Compound	Symmetry	System	Theory	Remark	Result
amorphous In-Ga-Zn-O (In:Ga:Zn = 1:3:6)	-	O atom (bonded to 2 Ga and 2 Zn; 2.96 Å from the defect) at interstitial H (charge +1; as a hydroxyl; nearest metals Zn at 2.3 Å, Zn at 2.4 Å, Zn at 2.5 Å, Zn at 2.6 Å and In at 2.8 Å)	HSE06 on r2SCAN geometries	such values missed their lab check; a learned potential made the glass; includes a lasting rearrangement of the glass	C_Q(¹⁷O) -2.31 MHz
(101̄0) face of AlN with one F adsorbed on each topmost Al site and one H on each topmost N site	-	etch step *Al + *NH2 + HBr(g) → *Al-Br + NH3(g) (HBr turning NH2 into NH3; once the site has reacted with 1 HBr), 0.93 nm² cell	HSE06-D3(BJ)//r2SCAN+rVV10	not checked against measurements; includes the relief of any strain from the step before; the reference surface relaxed to a lower form	reaction energy from separated reactants to separated products 0.45 eV; energy of reaction from infinitely separated reactants to surface-bound products prior to desorption 2.49 eV
Al	Fm-3m	randomly placed Zn atoms on Al sites, 5.8 per 100 lattice sites	GGA-PBEsol	-	typical spacing from one zinc atom to the closest other zinc atom 3.61 angstrom; typical dNN(Zn→Al) 2.81 angstrom; typical spacing from one aluminum atom to the closest other aluminum atom 2.82 angstrom
BN	F4̄3m	Geᵢ migration, path: the lowest for long-range travel, charge +2	HSE06 hybrid DFT	a rival form or path lies close; not checked against measurements	ΔP_min, lowest principal value of the transition-state elastic dipole tensor less the orientational average of the ground-state one (P > 0 for expansion) -30.1 eV; second-largest eigenvalue of the migration dipole tensor P_sad − ⟨Pgs⟩, ground state averaged over its orientations, positive sign for dilation -5.6 eV; max. principal value of the migration dipole tensor, transition state minus orientational average of the ground state (> 0 for expansion) 36.6 eV
BeO (beryllium oxide)	P6₃mc	wurtzite structure, in tension along [10-10], other stresses relaxed	r2SCAN meta-GGA	-	stored elastic energy at 1% elongation 0.9 meV per atom; stored elastic energy at 2.5% elongation 5.3 meV per atom; stored elastic energy at 5% elongation 20.7 meV per atom; stored elastic energy at 7.5% elongation 44.9 meV per atom; stored elastic energy at 10% elongation 76.5 meV per atom; stored elastic energy at 12.5% elongation 113.6 meV per atom
gaseous TeH(NHtBu)⁺	-	doublet, cation of: (tert-butylamido)hydridotellurium	ωB97X-D3(BJ)	the ion is at best metastable	central atom–ligand distance d(Te–H) 1.657 angstrom; d(Te–N) 1.938 angstrom; bond angle ∠(H–Te–N) 92 degrees
H₂O* → OH* + H* on Mo(110) precovered with 2.9 (CH₃)₃CN/nm²	-	1.75 nm² cell	optB88-vdW//rev-vdW-DF2	the same calculation in rev-vdW-DF2 missed its lab check on clean surfaces' barriers	activation energy from the adsorbed reactant 0.34 eV; reverse activation barrier from the separately adsorbed products 1.94 eV
subsurface F_i at the Si-terminated C49-TiSi₂(021) surface	-	axes a < c < b, 1.2 F atoms/nm², most stable site up to 2.37 Å deep	rev-vdW-DF2	the real surface would probably be partly covered by its own adatoms; a host atom moved far off its site; metastable, as a structure with a displaced host atom lies lower	z(F) − z(top atoms of clean surface) -2.25 angstrom; closest fluorine–silicon contact distance 1.84 angstrom; closest fluorine–titanium contact distance 2.21 angstrom; q_Bader(F) -0.94 e